Calculated properties

r²SCAN run on tetragonal IrPd2 in #139 finished: volume = 14.7 Å³ per atom